Calculated properties

According to r2SCAN+rVV10, the reaction SiH2* → SiH* + H* (decomposition of an adsorbed fragment; the group's H moves to a surface Si atom that is bonded to its site) bridging neighbouring atoms of two dimers in one row (Si and Si) on otherwise clean Si(001)-2×1 with its in-plane lattice constant strained by −1.5% (A = 2.29 nm² per surface cell) has a transition-state interatomic distance of the H–Si bond made in the reaction of 1.68 angstrom, a R(Si-H) in the transition-state geometry, bond broken of 1.83 angstrom and a lower bound on ν‡ (imaginary mode, absolute value) of 285 cm⁻¹.